First-principles data

When CsLi$_{2}$Sb (Pmmn) (temperature: 300) is calculated with Boltzmann equation in PET-MAD, on a structure that the potential relaxed and DFT didn't, the share of the lattice thermal conductivity that is tunnelling between modes at 300 K by the Boltzmann equation in a learned potential is 6 %, the share of the heat-carrying phonons' scattering that is by four-phonon collisions at 300 K by the Boltzmann equation in a learned potential is 30 % and the free path beyond which half of the heat is carried at 300 K by the Boltzmann equation in a learned potential is 8.7 nm. When Li2ZnO2 (P42/nmc) is calculated with HSE06, the volume is 9.6 Å³/atom.